## Cd2Hg3S5TeZn (P1)
DFT-HSE06 results
volume: 26.2 Å³/atom

## CaInO4Sc (Cmc2_1)
PBE0-1/3 results
volume: 12.1 Å³/atom

## GeSi2 (I4_1/amd)
DFT-PBEsol results
volume: 20.8 Å³/atom

## HoTlSe2 (R-3m)
SevenNet-0 (machine-learned potential) results
volume: 29.3 Å³/atom